Q: What does r²SCAN+rVV10 give for Al2HfTe5 in C2/m?
A: The average volume per atom is 32.2 Å³ per atom.

Q: What does a learned potential, on a structure that the potential relaxed and DFT didn't give for IrO3H3 in P212121?
A: The equilibrium volume V_0 from ML force field relaxation only (no DFT relaxation) is 7.44 Å³ per atom, the MLFF formation energy E_form of the MLFF-optimised structure without DFT re-optimisation is -0.964 eV atom⁻¹ and the energy relative to competing phases from a machine-learning potential, on a geometry optimized with the potential but not with DFT is 38 meV/atom.

Q: What does r²SCAN give for ScPd4Al3 in R-3m?
A: The mass density is 7.58 g/cm3, the formation energy ΔE_cp relative to the most competing phases is 29 meV/atom, the cohesion energy is 4.82 eV atom⁻¹ and the DOS at E_F is 0.39 per eV per atom.

Q: What does r²SCAN+DMFT at 600 K, paramagnetic give for Ba3Nb2Mo2O12 in I-42d (double counting: following, bands: r2scan, kelvin: 600)?
A: The energy gap from paramagnetic DMFT is 0.0 eV, the mass renormalisation factor within DMFT is 1.40, the Sommerfeld coefficient γ per formula unit from DMFT is 18.4 mJ/(mol K²), the largest screened local moment along one axis from paramagnetic DMFT is 0.40 μB and the largest unscreened (instantaneous) local moment along one axis within DMFT is 1.74 μB.

Task: estimate the r²SCAN result for Ho2CuO4 in Cmce (remark: 4f moments left out).
Answer: maximum local magnetic moment 0.50 μB, net magnetization 0.00 T and E(lowest non-FM order) − E(FM) -93 meV per magnetic atom

Q: What does r²SCAN give for MnScN2 in I41/amd?
A: The maximum local magnetic moment is 3.28 μB, the net magnetization is 0.00 T, the abs((N_↑ − N_↓)/(N_↑ + N_↓)) at E_F is 0.00 % and the E(lowest non-FM order) − E(FM) is -23 meV per magnetic atom.

Task: estimate the r²SCAN result for D019 Co3Pt.
Answer: mass density 12.87 g/cm3, formation energy ΔE_cp relative to the most competing phases -49 meV/atom, cohesion energy 5.08 eV atom⁻¹ and DOS at E_F 0.49 per eV per atom

Task: estimate the r²SCAN+rVV10 result for NbSeO4 in Pmm2.
Answer: maximum local magnetic moment 0.13 μB, net magnetization 0.00 T and E(lowest non-FM order) − E(FM) -29 meV per magnetic atom

Task: estimate the r²SCAN result for a (10-11)-oriented surface of TiNb3Be2B6 in P6/mmm.
Answer: surface energy per unit area 3.52 J/m²

Q: What does r²SCAN+rVV10 give for CoTi2Te5 in P-3m1?
A: The net magnetization is 0.00 Bohr magnetons per atom.

Task: estimate the r²SCAN result for ScMn2Al in I4/mmm.
Answer: K_0 82 GPa

Q: What does r²SCAN give for In2TaO5 in P1?
A: The ΔE_f is -2.31 eV atom⁻¹.